Simulation summary

We ran r²SCAN on Ti8C5 (R-3m) and found that its formation energy is -0.8 eV/atom.